Simulation summary

Calculations on the reaction WF6 → WF5* + F* (dissociative adsorption) on bare α-quartz SiO2(0001), closed by siloxane bridges (1.44 nm² cell) with HSE06-D3(BJ)//r²SCAN+rVV10 (remark: another bond may react more easily; may be largely strain; one edge is a state of the slab's back) yield a computed band gap E_g of the thin slab with its surface states in the product-adsorbed configuration of 5.12 eV.